Simulation summary

HSE06 gives tetragonal (P42/nmc) HfO2 co-doped with 3.12 at.% Ba and 6.25 at.% Nb (cation basis) (unstressed, disorder represented by a single Hf29Nb2BaO64 quasirandom cell) (remark: the same calculation in r2SCAN+rVV10 missed its lab check; the tetragonal cell is distorted, and is tetragonal only on average) a ⟨ε^S⟩, static relative permittivity of 30.4, a smallest principal value of ε_r^S (static) of 22.1, an intermediate principal value of the clamped static dielectric tensor of 31.9 and a largest principal static dielectric constant at fixed strain of 37.4. GGA-PBEsol predicts that polar orthorhombic (Pca21) HfO2 with La on 3.12% of the cation sites and Ta on 3.12% of the cation sites (stress-free, one quasi-random Hf30LaTaO64 cell) has a ⟨ε^S⟩, static relative permittivity of 23.2, a long-axis (a) static dielectric constant, strain-clamped of 20.7, an ε_22^S (static) of 25.8 and a low-frequency dielectric constant along [001], the polar axis, at constant strain of 23.2. GGA-PBEsol predicts that anatase TiO2 with 2 W for Ti and 1 Ti vacancy in 8 formula units (lowest arrangement found, stress-free, space group P2, the ideal anatase cell's axes a ≤ b, single domain at 0 K and fixed strain) (remark: the same calculation in r2SCAN+rVV10 missed its lab check; the cell is polar, so this may be a frozen ferroelectric's response) has an average total (electronic + ionic) dielectric constant of 43.0, a zero-frequency relative permittivity along a of 54.1, a static relative permittivity along the b axis of 54.1 and a static dielectric constant along c of 20.9. r²SCAN predicts that polar orthorhombic (Pca21) HfO2 with Tb on 12.5% of the cation sites and compensating vacancies on 3.12% of the O sites (unstressed, disorder represented by a single Hf28Tb4O62 quasirandom cell) has a ⟨ε^S⟩, static relative permittivity of 22.4, a long-axis (a) static dielectric constant, strain-clamped of 19.6, an ε_22^S (static) of 23.0 and a low-frequency dielectric constant along [001], the polar axis, at constant strain of 24.6. r²SCAN predicts that polar orthorhombic (Pca21) HfO2 with 25% Zr on the cation sites, the dopants filling adjacent cation planes in turn, normal to the b axis (Hf24Zr8O64 cell at its equilibrium lattice parameters) has a ⟨ε^S⟩, static relative permittivity of 22.6, a long-axis (a) static dielectric constant, strain-clamped of 19.9, an ε_22^S (static) of 24.7 and a low-frequency dielectric constant along [001], the polar axis, at constant strain of 23.3. r²SCAN+rVV10 predicts that ZrO2:(Nb,N) in the polar Pca2₁ phase, 3.12% cation-site Nb and 1.56% anion-site N (unstressed, disorder represented by a single Zr31NbO63N quasirandom cell) has a ⟨ε^S⟩, static relative permittivity of 25.6, a long-axis (a) static dielectric constant, strain-clamped of 21.6, an ε_22^S (static) of 27.5 and a low-frequency dielectric constant along [001], the polar axis, at constant strain of 27.9. LDA predicts that polar orthorhombic (Pca21) ZrO2 with Cr on 6.25% of the cation sites and compensating vacancies on 1.56% of the O sites (unstressed, disorder represented by a single Zr30Cr2O63 quasirandom cell) has a ⟨ε^S⟩, static relative permittivity of 24.4, a long-axis (a) static dielectric constant, strain-clamped of 20.9, an ε_22^S (static) of 26.0 and a low-frequency dielectric constant along [001], the polar axis, at constant strain of 26.3. GGA-PBEsol gives polar orthorhombic (Pca21) ZrO2 with Mg on 3.12% of the cation sites and compensating vacancies on 1.56% of the O sites (unstressed, disorder represented by a single Zr31MgO63 quasirandom cell) a ⟨ε^S⟩, static relative permittivity of 26.2, a long-axis (a) static dielectric constant, strain-clamped of 22.3, an ε_22^S (static) of 28.2 and a low-frequency dielectric constant along [001], the polar axis, at constant strain of 28.3. r²SCAN gives the tetragonal (P42/nmc) phase of Hf0.5Zr0.5O2 doped with Ca on 3.12% of cation sites, with 1.56% of the O sites vacant for charge compensation (epitaxially strained to the (001) plane of the polar phase at -3% biaxial strain, in its own lowest-energy orientation, single Zr16Hf15CaO63 SQS) (remark: the same calculation in r2SCAN+rVV10 missed its lab check) a ⟨ε^S⟩, static relative permittivity of 50.6, a zero-frequency relative permittivity along the film normal at constant strain, with the tetrad axis parallel to the normal of 18.6, a smallest principal value of ε_r^S (static) of 18.5, an intermediate principal value of the clamped static dielectric tensor of 52.3 and a largest principal static dielectric constant at fixed strain of 81.0. LDA predicts that perovskite (SrTiO3)_4 containing 1 Sr-site La and 1 Ti-site Al (lowest-energy configuration found, (001) film under 0% biaxial strain, space group P1, pseudocubic axes with a ≤ b, single domain, constant strain, 0 K) (remark: the same calculation in r2SCAN+rVV10 missed its lab check; for one orientation of the dopants; the cell is polar, so this may be a frozen ferroelectric's response; omits the quantum motion that keeps real SrTiO3 non-polar) has an average total (electronic + ionic) dielectric constant of 96.8, an out-of-plane static dielectric constant of 54.2, a zero-frequency relative permittivity along a of 88.6, a static relative permittivity along the b axis of 148 and a static dielectric constant along c of 54.1. r²SCAN+rVV10 predicts that the tetragonal (P42/nmc) phase of HfO2 doped with Mg on 3.12% of cation sites, with 1.56% of the O sites vacant for charge compensation (epitaxially strained to the (001) plane of the polar phase at -1% biaxial strain, in its own lowest-energy orientation, single Hf31MgO63 SQS) (remark: this method missed its lab check; the tetragonal cell is distorted, and is tetragonal only on average) has a ⟨ε^S⟩, static relative permittivity of 26.7, a static ε^S_33 in the film frame, with the fourfold axis in the film plane of 31.8, a smallest principal value of ε_r^S (static) of 20.0, an intermediate principal value of the clamped static dielectric tensor of 25.6 and a largest principal static dielectric constant at fixed strain of 34.4. LDA predicts that perovskite SrTiO3 with 2 Y for Sr and 1 Sr vacancy in 4 formula units (lowest arrangement found, stress-free, space group Pm, pseudocubic axes a ≤ b ≤ c, single domain at 0 K and fixed strain) (remark: the same calculation in r2SCAN+rVV10 missed its lab check; the cell is polar, so this may be a frozen ferroelectric's response; omits the quantum motion that keeps real SrTiO3 non-polar) has an average total (electronic + ionic) dielectric constant of 50.4, a zero-frequency relative permittivity along a of 49.3, a static relative permittivity along the b axis of 34.7 and a static dielectric constant along c of 67.3. r²SCAN predicts that the tetragonal (P42/nmc) phase of ZrO2 doped with Mg on 3.12% of cation sites, with 1.56% of the O sites vacant for charge compensation (epitaxially strained to the (001) plane of the polar phase at 0% biaxial strain, in its own lowest-energy orientation, single Zr31MgO63 SQS) (remark: the same calculation in r2SCAN+rVV10 missed its lab check) has a ⟨ε^S⟩, static relative permittivity of 61.8, a static ε^S_33 in the film frame, with the fourfold axis in the film plane of 83.0, a smallest principal value of ε_r^S (static) of 18.6, an intermediate principal value of the clamped static dielectric tensor of 78.4 and a largest principal static dielectric constant at fixed strain of 88.5. GGA-PBEsol gives t-phase HfO2 (space group P42/nmc) with 25 cation% Sn (unstressed, disorder represented by a single Hf24Sn8O64 quasirandom cell) (remark: the same calculation in r2SCAN+rVV10 missed its lab check; the tetragonal cell is distorted, and is tetragonal only on average) a ⟨ε^S⟩, static relative permittivity of 46.8, a smallest principal value of ε_r^S (static) of 17.1, an intermediate principal value of the clamped static dielectric tensor of 52.9 and a largest principal static dielectric constant at fixed strain of 70.4. GGA-PBEsol predicts that the tetragonal (P42/nmc) phase of HfO2 doped with Mg on 6.25% of cation sites, with 3.12% of the O sites vacant for charge compensation (unstressed, disorder represented by a single Hf30Mg2O62 quasirandom cell) (remark: the same calculation in r2SCAN+rVV10 missed its lab check; the tetragonal cell is distorted, and is tetragonal only on average) has a ⟨ε^S⟩, static relative permittivity of 38.9, a smallest principal value of ε_r^S (static) of 20.4, an intermediate principal value of the clamped static dielectric tensor of 32.7 and a largest principal static dielectric constant at fixed strain of 63.7. r²SCAN predicts that cation-codoped polar orthorhombic ZrO2 containing Y (6.25% of cation sites) and Ta (6.25% of cation sites) ((001) film, equibiaxial strain 0%, one SQS realization, cell contents Zr28Y2Ta2O64) (remark: not checked against measurements) has a ⟨ε^S⟩, static relative permittivity of 26.3, an out-of-plane static dielectric constant at fixed strain of 28.1, a tr(ε_∞)/3 of 5.02, a long-axis (a) static dielectric constant, strain-clamped of 22.2, an ε_22^S (static) of 28.7 and a low-frequency dielectric constant along [001], the polar axis, at constant strain of 28.1. LDA gives tetragonal (P42/nmc) Hf0.5Zr0.5O2 with Gd on 12.5% of the cation sites, Ce on 6.25% of the cation sites and compensating vacancies on 3.12% of the O sites (stress-free, one quasi-random Hf13Zr13Gd4Ce2O62 cell) (remark: the same calculation in r2SCAN+rVV10 missed its lab check; the tetragonal cell is distorted, and is tetragonal only on average; nearer to cubic than to tetragonal) a ⟨ε^S⟩, static relative permittivity of 27.1, a smallest principal value of ε_r^S (static) of 25.4, an intermediate principal value of the clamped static dielectric tensor of 27.2 and a largest principal static dielectric constant at fixed strain of 28.7. HSE06 gives HfO2 with the monoclinic P21/c structure and dual cation substitution by Al (3.12%) and Nb (3.12%) (unstressed, disorder represented by a single Hf30AlNbO64 quasirandom cell) a ⟨ε^S⟩, static relative permittivity of 17.6, a smallest principal value of ε_r^S (static) of 14.8, an intermediate principal value of the clamped static dielectric tensor of 18.2 and a largest principal static dielectric constant at fixed strain of 19.9. LDA predicts that anatase TiO2 with 2 In for Ti and 1 O vacancy in 12 formula units (lowest arrangement found, stress-free, space group P1, the ideal anatase cell's axes a ≤ b, single domain at 0 K and fixed strain) (remark: the same calculation in r2SCAN+rVV10 missed its lab check) has an average total (electronic + ionic) dielectric constant of 33.6, a zero-frequency relative permittivity along a of 35.6, a static relative permittivity along the b axis of 43.6 and a static dielectric constant along c of 21.4. r²SCAN gives Ti-doped m-Hf0.5Zr0.5O2 (P21/c), 3.12 cat% Ti (unstressed, disorder represented by a single Zr16Hf15TiO64 quasirandom cell) a ⟨ε^S⟩, static relative permittivity of 19.5, a smallest principal value of ε_r^S (static) of 15.9, an intermediate principal value of the clamped static dielectric tensor of 20.3 and a largest principal static dielectric constant at fixed strain of 22.3. LDA predicts that a (001) superlattice of perovskite SrTiO3 and BaZrO3 (3 and 1 cation planes in turn, stress-free, space group Pc, pseudocubic axes a ≤ b, single domain at 0 K and fixed strain) (remark: the same calculation in r2SCAN+rVV10 missed its lab check; the cell is polar, so this may be a frozen ferroelectric's response; omits the quantum motion that keeps real SrTiO3 non-polar) has an average total (electronic + ionic) dielectric constant of 71.0, a static dielectric constant along the stacking direction of 78.8, a zero-frequency relative permittivity along a of 67.0, a static relative permittivity along the b axis of 67.0 and a static dielectric constant along c of 78.8. GGA-PBEsol predicts that Ruddlesden-Popper Sr3Ti2O7 with Sr-site Ba substitution (x = 2/2 per formula unit) (lowest arrangement found, stress-free, space group I4/mmm, the ideal Ruddlesden-Popper cell's axes a ≤ b, single domain at 0 K and fixed strain) (remark: the same calculation in r2SCAN+rVV10 missed its lab check; functionals disagree over twofold along one direction) has an average total (electronic + ionic) dielectric constant of 267, a zero-frequency relative permittivity along a of 385, a static relative permittivity along the b axis of 385 and a static dielectric constant along c of 32.0. r²SCAN+rVV10 gives ZrO2:(Al,F) in the polar Pca2₁ phase, 12.5% cation-site Al and 6.25% anion-site F (unstressed, disorder represented by a single Zr28Al4O60F4 quasirandom cell) (remark: the polar phase is strongly distorted; a more distorted form of the stress-free polar phase is lower; linear only in small fields) a ⟨ε^S⟩, static relative permittivity of 31.4, a long-axis (a) static dielectric constant, strain-clamped of 18.8, an ε_22^S (static) of 29.7 and a low-frequency dielectric constant along [001], the polar axis, at constant strain of 45.6. LDA gives monoclinic Hf0.5Zr0.5O2 (P21/c) with uncompensated O vacancies on 1.56% of O sites (epitaxially strained to the (111) plane of the polar phase at +2% biaxial strain, in its own lowest-energy orientation, single Hf16Zr16O63 SQS) (remark: not checked against measurements) a ⟨ε^S⟩, static relative permittivity of 19.7, a strain-clamped static relative permittivity normal to the film, long axis at about 55° and twofold axis at about 55° to the normal, which lies in the obtuse angle of 20.3, a tr(ε_∞)/3 of 5.53, a smallest principal value of ε_r^S (static) of 16.5, an intermediate principal value of the clamped static dielectric tensor of 20.9 and a largest principal static dielectric constant at fixed strain of 21.8. HSE06 gives t-phase (P42/nmc) Hf0.5Zr0.5O2 with La and Al dopants on 6.25% and 6.25% of the cation sites and compensating vacancies on 3.12% of the O sublattice (unstressed, disorder represented by a single Hf14Zr14La2Al2O62 quasirandom cell) (remark: the same calculation in r2SCAN+rVV10 missed its lab check; the tetragonal cell is distorted, and is tetragonal only on average) a ⟨ε^S⟩, static relative permittivity of 29.4, a smallest principal value of ε_r^S (static) of 23.6, an intermediate principal value of the clamped static dielectric tensor of 31.2 and a largest principal static dielectric constant at fixed strain of 33.4. r²SCAN+rVV10 predicts that polar orthorhombic (Pca2_1) ZrO2, La on 6.25% of cation sites, Gd on 6.25% of cation sites, compensating O vacancies on 3.12% of O sites (unstressed, disorder represented by a single Zr28La2Gd2O62 quasirandom cell) (remark: the polar phase is strongly distorted; linear only in small fields) has a ⟨ε^S⟩, static relative permittivity of 30.7, a long-axis (a) static dielectric constant, strain-clamped of 22.8, an ε_22^S (static) of 28.2 and a low-frequency dielectric constant along [001], the polar axis, at constant strain of 41.1. r²SCAN gives t-phase ZrO2 (space group P42/nmc) with 12.5 cation% Ce (epitaxially strained to the (111) plane of the polar phase at 0% biaxial strain, in its own lowest-energy orientation, single Zr28Ce4O64 SQS) (remark: the same calculation in r2SCAN+rVV10 missed its lab check) a ⟨ε^S⟩, static relative permittivity of 54.9, a static relative permittivity perpendicular to the film plane, strain held fixed, 4-fold axis inclined about 55° to the normal of 54.8, a smallest principal value of ε_r^S (static) of 20.4, an intermediate principal value of the clamped static dielectric tensor of 71.1 and a largest principal static dielectric constant at fixed strain of 73.2. GGA-PBEsol predicts that the tetragonal (P42/nmc) phase of ZrO2 doped with Sr on 6.25% of cation sites, with 3.12% of the O sites vacant for charge compensation (epitaxially strained to the (001) plane of the polar phase at -2% biaxial strain, in its own lowest-energy orientation, single Zr30Sr2O62 SQS) (remark: the same calculation in r2SCAN+rVV10 missed its lab check) has a ⟨ε^S⟩, static relative permittivity of 41.5, a static ε^S_33 in the film frame, with the fourfold axis in the film plane of 55.1, a smallest principal value of ε_r^S (static) of 24.3, an intermediate principal value of the clamped static dielectric tensor of 38.5 and a largest principal static dielectric constant at fixed strain of 61.9. GGA-PBEsol gives the Ca3Ti2O7 member of the Ruddlesden-Popper homologous series ((001) film at +2% biaxial strain, space group Cmc21, the ideal Ruddlesden-Popper cell's axes a ≤ b, single domain at 0 K and fixed strain) (remark: the same calculation in r2SCAN+rVV10 missed its lab check; the cell is polar, so this may be a frozen ferroelectric's response) an average total (electronic + ionic) dielectric constant of 45.4, an out-of-plane static dielectric constant of 23.2, a zero-frequency relative permittivity along a of 56.5, a static relative permittivity along the b axis of 56.5 and a static dielectric constant along c of 23.2. r²SCAN predicts that the tetragonal (P42/nmc) phase of ZrO2 with cation-site Ta on 6.25% of cation sites and anion-site N on 3.12% of anion sites (unstressed, disorder represented by a single Zr30Ta2O62N2 quasirandom cell) (remark: the same calculation in r2SCAN+rVV10 missed its lab check) has a ⟨ε^S⟩, static relative permittivity of 52.2, a smallest principal value of ε_r^S (static) of 19.1, an intermediate principal value of the clamped static dielectric tensor of 65.6 and a largest principal static dielectric constant at fixed strain of 71.8. LDA predicts that Be-doped m-Hf0.5Zr0.5O2 (P21/c), 9.38 cat% Be, with 4.69% compensating O vacancies (unstressed, disorder represented by a single Zr15Hf14Be3O61 quasirandom cell) has a ⟨ε^S⟩, static relative permittivity of 16.9, a smallest principal value of ε_r^S (static) of 14.8, an intermediate principal value of the clamped static dielectric tensor of 17.4 and a largest principal static dielectric constant at fixed strain of 18.4. HSE06 gives polar orthorhombic (Pca2_1) Hf0.5Zr0.5O2, Y on 12.5% of cation sites, Ti on 6.25% of cation sites, compensating O vacancies on 3.12% of O sites (unstressed, disorder represented by a single Hf13Zr13Y4Ti2O62 quasirandom cell) (remark: the polar phase is strongly distorted) a ⟨ε^S⟩, static relative permittivity of 24.5, a long-axis (a) static dielectric constant, strain-clamped of 20.9, an ε_22^S (static) of 25.2 and a low-frequency dielectric constant along [001], the polar axis, at constant strain of 27.5.